Computed values

O2S22Sr6V9 in No. 2; DFT-HSE06; calculated smallest direct gap: 1.08 eV